DD-PBE0 predicts that O_i in a melt-quenched a-InGaZnO4 model, dT/dt = -3 K/ps during the quench (at a site where it rests at charge 0 as a peroxide ion, with O bonded to Ga at 1.89 Å, In at 2.19 Å, and O bonded to Zn at 1.96 Å, In at 2.25 Å, Ga at 2.33 Å) (remark: a learned potential made the glass; not checked against measurements, and a related check on crystals missed; a single hole may be bound too weakly; one site in one model) has an effective correlation energy U of -0.75 eV.